Calculated properties

With r2SCAN meta-GGA, we obtain for orthorhombic Rh5PtZn6 (#65) a shortest Rh–Zn distance of 2.57 Å and a shortest Pt–Zn distance of 2.61 Å. Calculations on triclinic C11H6O4 (#2) with r2SCAN+rVV10 yield a shortest C–H distance of 1.08 Å, a shortest C–O distance of 1.20 Å and a distance between nearest carbon atoms of 1.35 Å. Calculations on orthorhombic Zr5Pd (#65) with r2SCAN meta-GGA yield a shortest Zr–Pd distance of 2.85 Å and a distance between nearest zirconium atoms of 3.03 Å. With r2SCAN meta-GGA, we obtain for tetragonal Sc2NiIr (#123) a shortest Sc–Ir distance of 2.76 Å and a shortest Sc–Ni distance of 2.76 Å. Calculations on tetragonal CoNiRh2 (#123) with r2SCAN meta-GGA yield a shortest Co–Rh distance of 2.58 Å and a shortest Ni–Rh distance of 2.58 Å. With r2SCAN meta-GGA, we obtain for tetragonal Fe4Pt5 (#139) a shortest Fe–Pt distance of 2.64 Å. Calculations on TeBrO3F5 (P21/c) with r2SCAN+rVV10 yield a shortest Br–O distance of 1.60 Å, a shortest Te–F distance of 1.84 Å and a shortest Te–O distance of 1.89 Å. With r2SCAN+U, we obtain for triclinic Ba2Cu7(AsO4)6 (#2) a shortest As–O distance of 1.66 Å, a shortest Cu–O distance of 1.90 Å and a shortest Ba–O distance of 2.61 Å. With r2SCAN meta-GGA, we obtain for Ca2Co2Ge2N (C2/m) a shortest Co–N distance of 1.77 Å, a shortest Co–Ge distance of 2.37 Å and a shortest Ca–N distance of 2.56 Å. Calculations on tetragonal Sc3MgAl2 (#123) with r2SCAN meta-GGA yield a shortest Sc–Al distance of 2.93 Å and a shortest Sc–Mg distance of 3.07 Å. Calculations on monoclinic K2PaSb2Se6 (#12) with r2SCAN+rVV10 yield a shortest Pa–Se distance of 2.86 Å, a shortest Sb–Se distance of 2.86 Å and a shortest K–Se distance of 3.28 Å. Calculations on tetragonal Y4HfCo5 (#123) with r2SCAN meta-GGA yield a shortest Hf–Co distance of 2.74 Å and a shortest Y–Co distance of 2.88 Å. With r2SCAN meta-GGA, we obtain for monoclinic V3Pd7 (#12) a shortest V–Pd distance of 2.69 Å. Calculations on rhombohedral La5Sc (#155) with r2SCAN meta-GGA yield a distance between nearest lanthanum atoms of 3.48 Å and a shortest La–Sc distance of 3.57 Å. With r2SCAN meta-GGA, we obtain for tetragonal EuAm3V4O16 (#115) a shortest V–O distance of 1.70 Å, a shortest Am–O distance of 2.35 Å and a shortest Eu–O distance of 2.38 Å. Calculations on tetragonal Ba2ScHO3 (#129) with r2SCAN meta-GGA yield a shortest Sc–O distance of 2.00 Å, a shortest Sc–H distance of 2.57 Å and a shortest Ba–O distance of 2.64 Å. Calculations on EuAu2AlSi (P4/nmm) with r2SCAN meta-GGA yield a shortest Au–Si distance of 2.44 Å, a shortest Au–Al distance of 2.59 Å and a shortest Eu–Si distance of 3.27 Å. Calculations on SrCaAgSi3 (Fmmm) with r2SCAN meta-GGA yield a distance between nearest silicon atoms of 2.35 Å, a shortest Ag–Si distance of 2.44 Å, a shortest Sr–Si distance of 3.25 Å and a shortest Ca–Ag distance of 3.30 Å. Calculations on rhombohedral LaPdAgAu (#160) with r2SCAN meta-GGA yield a shortest Pd–Ag distance of 2.73 Å, a shortest Ag–Au distance of 2.83 Å and a shortest La–Pd distance of 3.04 Å. Calculations on orthorhombic Sr2Zn3Si (#69) with r2SCAN meta-GGA yield a shortest Zn–Si distance of 2.46 Å and a shortest Sr–Zn distance of 3.33 Å. Calculations on RbCa2ReN4 (Pmn21) with r2SCAN meta-GGA yield a shortest Re–N distance of 1.82 Å, a shortest Ca–N distance of 2.35 Å and a shortest Rb–N distance of 2.86 Å. With r2SCAN meta-GGA, we obtain for monoclinic Y4Co2Sn5 (#12) a shortest Co–Sn distance of 2.58 Å, a shortest Y–Co distance of 3.05 Å and a shortest Y–Sn distance of 3.13 Å. With r2SCAN meta-GGA, we obtain for orthorhombic MnPd5Pt6 (#71) a shortest Pd–Pt distance of 2.73 Å, a shortest Mn–Pd distance of 2.74 Å, a distance between nearest palladium atoms of 2.75 Å and a distance between nearest platinum atoms of 2.75 Å. Calculations on monoclinic La8CoIrAu2 (#10) with r2SCAN meta-GGA yield a shortest La–Co distance of 2.48 Å, a shortest La–Ir distance of 2.71 Å and a shortest La–Au distance of 3.05 Å.